Computed values

Compound & Symmetry & Functional & Result \\
\hline
HfGeF8 & Cccm, #66 & r2SCAN+rVV10 & formation energy per atom -3.33 eV/atom \\
PdGeS3 & Pnnm & DFT-HSE06 & calculated band gap 2.30 eV \\
Fe2SBr2 & P-1, #2 & r2SCAN+rVV10 & calculated band gap 0.28 eV \\
YMo2N3 & P2/m, #10 & DFT-r2SCAN & density ρ 6.94 g/cm3; energy relative to competing phases 286 meV atom⁻¹; cohesive energy 5.73 eV/atom; total DOS at the Fermi energy 0.28 per eV per atom \\
VF3 & R-3c, #167 & r2SCAN+U & calculated band gap 1.26 eV \\
BaTi2Sb2 (103) & I4/mmm, #139 & DFT-r2SCAN & electron work function 3.38 eV \\
Ti4V2CrSn & Pmmm, #47 & a learned potential, on a structure that the potential relaxed and DFT didn't & V_MLIP (MLIP-relaxed geometry, not DFT-relaxed) 16.06 Å^3/atom; energy of formation ΔEf from a machine-learned interatomic potential at the geometry optimized with that potential rather than DFT -0.012 eV/atom; MLP-predicted formation energy with respect to competing phases for a structure relaxed by the MLP only, without DFT 166 meV atom⁻¹ \\
Al2TiTe5 & P63/mmc & r2SCAN+rVV10 & magnetic moment per atom 0.00 μB per atom \\